Computed values

Formula & Symmetry & Case & Method & Remark & Result \\
\hline
perite (PbBiO$_2$Cl) & - & (110) facet, slab thickness = 15.3 Å & LAK & - & electron affinity 2.7 eV \\
PbSn$_2$S$_3$ & P$\bar{3}$m1 & Ag on the Pb site (AgPb), 1 out of 4 & MACE-MPA-0 (machine-learned potential) & - & substitution energy E$_{sub}$ 0.9 eV \\
TaNb$_5$Mo$_6$ & C2/m & Ti on the Nb site (TiNb) (site 3 of 3), 1 out of 10 & PBEsol & - & substitution energy E$_{sub}$ 0.1 eV \\
Ni$_3$Se$_4$O$_{10}$Cl$_2$ & C2/m & Fe on the Ni site (FeNi) (site 1 of 2), dopant: Fe, 11.1% & N12 & not the ground state & M$_{tot}$ per cell 20 μB; largest local magnetic moment (spin contribution) 3.566 μB \\